Calculated properties

[RPBE//rev-vdW-DF2] reaction Ru(C6H6)(chd)* → Ru(C6H6)* + chd* on Al-terminated RuAl(100) precovered with 4.3 C2H5 per nm², 1.61 nm² cell, chd: 1,3-cyclohexadiene (remark: only an estimate, as no saddle converged): energy of the transition state relative to the gas-phase reactant = 8.14 eV